Simulation summary

rVV10 gives Se replacing Te ($\mathrm{Se_{Te}}$) in VSiTe in P4/nmm (1 in 8) a N(E) within ~0.4 eV of E$_{F}$ of 0.637 states/eV per atom.